Simulation summary

formula & case & functional & remark & result \\
\hline
Si(111):H with one H per top Si & etch step (*Si)SiHF2 → *SiH + SiF2(g) (SiF2 leaving), in-plane supercell area: 1.15 nm2 & HSE06-D3(BJ)//r2SCAN+rVV10 & r2SCAN+rVV10 missed its lab check on barriers & activation energy Ea 2.31 eV; Ea,rev (from the adsorbed products) 0.78 eV \\
a-SiO₂, surface OH number density = 4.1 per nm² & etch step (*O)3SiF + H(g) → (*O)2SiF• + *OH (H• breaking the Si-O back bond, from the O side), four-coordinate silicon site, initial bond distances 1.58 Å to fluorine and 1.60, 1.61 and 1.63 Å to oxygen, 1.45 nm² cell & ωB97M-V//r2SCAN+rVV10 with a CCSD(T) cluster correction & this method missed its lab check on barriers; one patch of a glass that a learned potential made; one site of one small amorphous model; semilocal DFT tends to lower or remove radicals' barriers; the reference surface relaxed to a lower form; the surface is metastable, as it has a lower form & activation energy Ea, referenced to the adsorbed state 1.82 eV; energy of the TS referenced to the separated reactants 1.82 eV; barrier height for the reverse reaction 1.92 eV; effective barrier, defined as the largest rise from any state to a later state 1.82 eV \\
Si₃N₄ (amorphous, 4.3 F and 4.3 NH per nm² of surface) & reaction F* + BuSH → SBu* + HF (BuSH = butanethiol), 1.16 nm² periodic slab model & optB88-vdW//r2SCAN+rVV10 & r2SCAN+rVV10 missed its lab check on barriers; its edge-sharing tetrahedra may be unusually reactive; one patch of a glass that a learned potential made; the slab has a lower form & activation energy Ea referenced to the adsorbed state 1.75 eV; transition-state energy referenced to the reactants at infinite separation 0.92 eV \\
bare NiSi(010) slab (Miller indices referred to the Pnma cell with b shortest) & etch step CCl4(g) → CCl2 (on 2 Ni) + 2 Cl (each on 1 Si), where the CCl2 is held only through its Cl, with no bond from its C to the surface (CCl4 breaking its C-Cl bond), in-plane supercell area: 1.13 nm2 & r2SCAN+rVV10 & not checked against measurements; the surface is metastable, as it has a lower form & activation energy Ea, referenced to the adsorbed state 0.12 eV; energy of the TS referenced to the separated reactants -0.64 eV; effective barrier, defined as the largest rise from any state to a later state 0.12 eV \\
otherwise unpassivated Si(001)-(2×1) with Ge in the topmost layer & reaction PH* → P* + H* (decomposition of an adsorbed fragment; the group's H moves to a surface Ge atom that is two bonds from its site) bridging the two atoms of one dimer (Ge and Ge), 2.36 nm² simulation cell & RPBE//r2SCAN+rVV10 & r2SCAN+rVV10 missed its lab check on barriers & reaction barrier 1.40 eV; reverse activation barrier Ea(rev) 1.00 eV \\
pristine TiN(100) & reaction Hthd → C11H19O2* + H* (by C-H scission, with the H going to the surface's N; Hthd = 2,2,6,6-tetramethyl-3,5-heptanedione (enol)), 1.78 nm² periodic slab model & optB88-vdW//r2SCAN+rVV10 & r2SCAN+rVV10 missed its lab check on barriers & activation energy Ea referenced to the adsorbed state 2.04 eV; transition-state energy referenced to the reactants at infinite separation -0.12 eV \\